Calculated properties

Task: estimate the rev-vdW-DF2 result for NH2NH on CH2CHCHCH2-precovered Ru(0001) (2.0 CH2CHCHCH2/nm²) (supercell area of 1.02 nm²).
Answer: d_min(N–Ru), adsorbate N to surface Ru 2.12 Å, adsorbate N–H bond length 1.03 Å and N–N bond distance in the adsorbate 1.45 Å